Calculated properties

crystal; space group; system; theory; remark; highest-frequency Γ mode without LO–TO splitting [cm^-1]
In2GaAl2P5; R3m; +3.6% uniaxial strain along [1-100]; r2SCAN; without LO-TO splitting; 456
In2Ga3AlN6; Cm; -; GFN1-xTB (tight binding); without LO-TO splitting; 511